crystal, symmetry, method, valence band effective density of states N_v at room temperature [cm^-3], valence-band separation E_v1 − E_v2 within the VBM spin channel [eV], ΔE to VB top of opposite spin [eV]
V5MgO12, P1, r²SCAN+U, 3.5e+20, 0.25, 2.53
V3O5F, Pmn21, r²SCAN+U, 4.6e+20, 0.00, 1.66
Fe10O11F9, Pm, r²SCAN+U, 2.3e+20, 0.02, 0.05
Fr2KGdCl6, Fm-3m, r²SCAN+rVV10, 9.3e+20, 0.00, 0.00